First-principles data

Sr3Au4Cu2 (C2/m), (110) surface, 8.3 Å film by HSE → density of states within about 0.2 eV of the Fermi energy 0.335 states/eV per atom
Pt2In3 (#164), Zr dopant on an In site (6-fold site), 1 out of 18 by MACE-MPA-0 (machine-learned potential) → substitution energy E_sub -0.73 eV
CdZn4S2Te3 (#8) by HSE → calculated direct gap E_g,dir 1.835 eV
Sn2BiSbTe5 (#8) by GGA-PBEsol (remark: without LO-TO splitting) → top zone-centre optical mode 126 cm-1
sinoite (Si2N2O), Ru dopant on a Si site, x_Ru = 25% by GW (G₀W₀@r2SCAN) → calculated widest band gap in the vicinity of the Fermi level 2.126 eV, calculated gap between the highest occupied and lowest unoccupied levels 2.126 eV
Ru4AuAl5 (P4/mmm) by r2SCAN+rVV10 (remark: doubtful: it includes the strain energy of another functional's geometry) → formation enthalpy -0.69 eV per atom
W4Pt5Cu (110) (#123), film 7.7 angstroms in thickness by LDA (remark: doubtful: it includes the strain energy of another functional's geometry) → surface formation energy 3.25 J/m^2
LiMgBN2 (100) (#119), film 7.6 angstroms in thickness by revTPSS → calculated direct gap E_g,dir 2.758 eV
CuIn (#194), neutral Cu on the In site, supercell of 24 atoms by HSE → density of states within about 0.4 eV of the Fermi energy 0.296 states/eV per atom
Pd5InSe (#123) by LAK → density of states within about 0.4 eV of the Fermi energy 0.394 states/eV per atom
Sc2CF2 (#164), Si dopant on a C site, x_Si = 8.33% by HSE06+D3 → a-axis length 3.319 Å, lattice parameter c 6.669 Å, mean distance between the dopant and its 6 nearest neighbours 2.479 Å, ΔV/V (per-atom volumes) 0.875 %
CsZn4P2As (#123) by HLE17 → calculated widest band gap in the vicinity of the Fermi level 0.806 eV, calculated gap between the highest occupied and lowest unoccupied levels 0.806 eV
Sc2GaAl2N5 (R-3m), neutral Al-on-Ga antisite, 40-atom cell, from the pure elements by PET-OMAD-S+D3(BJ) (machine-learned potential) → energy of formation -2.33 eV
TiAgCu4 (#216) by GGA-PBEsol → density of states within about 0.4 eV of the Fermi energy 0.601 states/eV per atom
Pd7Cu3 (#12), neutral Pd vacancy (site 2 of 4), supercell of 30 atoms by r2SCAN+SOC → density of states within about 0.4 eV of the Fermi energy 0.984 states/eV per atom
LaIrZn (#62) by HSE → density of states within about 0.4 eV of the Fermi energy 0.428 states/eV per atom